| formula | symmetry | theory | elastic constant C44 [GPa] | Poisson's ratio (Hill average) | longitudinal speed of sound in a polycrystal [km/s] | transverse speed of sound in a polycrystal [km/s] | elastic Debye temperature [K] |
|---|---|---|---|---|---|---|---|
| trigonal KIrO2 | No. 164 | SevenNet-0 (machine-learned potential) | 8.77 | 0.369 | 3.962 | 1.805 | 249.8 |
| HfWNbC3 | P3m1 | MACE-MPA-0 (machine-learned potential) | 207.2 | 0.281 | 6.847 | 3.782 | 558.5 |